DFT results

ωB97M-V//ωB97X-D3(BJ) run on gas-phase unimolecular decomposition of the Pt(OH)2 cation to the Pt(OH) cation and neutral OH (remark: not checked against measurements; a ground state's spin is unsure) finished: reaction energy for dissociation at 0 K = 2.92 eV
ωB97M-V//ωB97X-D3(BJ) run on gas-phase fragmentation of the VBr3⁻ anion to Br⁻ and neutral VBr2 (remark: not checked against measurements) finished: reaction energy for dissociation at 0 K = 2.75 eV